gamma-MnO₂ (C2/m), element: Mn | PBEsol+U+V | mean U by linear response: 7.73 eV | mean V to the ligands by linear response: 1.39 eV | d share of the valence-band top by PBEsol+U+V: 5 %
Cs₃Au₃As₂ (R-3m) | evGW0 from PBE | least direct gap by evGW0: 2.35 eV
Ba₂AgBS₄ (Amm2) | r2SCAN+rVV10 | net magnetic moment: 0.00 μB/atom
LiMnRe₃O₁₂ (P1) | r2SCAN+U | volume: 19.4 Å³/atom
KV₂OF₅ (Imma) | r2SCAN+rVV10 | volume: 14.7 Å³/atom
BaCr₂Bi₂ (I4/mmm) | r2SCAN+rVV10 | largest atomic moment: 3.77 μB | magnetisation: 0.00 T | size of the spin polarisation at Fermi level: 0.0 % | lead of parallel spins over the best other order: -27 meV per magnetic atom
trigonal GeSb₂Te₄ | HSE06 | calculated band gap: 0.40 eV
K₂RuOsO₆ (Fm-3m) | r²SCAN | largest atomic moment: 0.96 μB | magnetisation: 0.00 T | size of the spin polarisation at Fermi level: 100 %
Rb₄CdCl₆ (R-3c) | r2SCAN+rVV10 | density: 3.26 g/cm³ | energy above competing phases: -17 meV/atom | cohesive energy: 3.23 eV/atom
Ga₄B₉N₉Se₄ (P3m1) | r2SCAN+rVV10 | density: 3.73 g/cm³ | energy above competing phases: 6 meV/atom | cohesive energy: 5.90 eV/atom
KSrPd₂Ge₂ (P2₁) | r²SCAN | calculated band gap: 0.00 eV
Tl3PbF5 (P4/nmm) | HSE06 | calculated band gap: 3.83 eV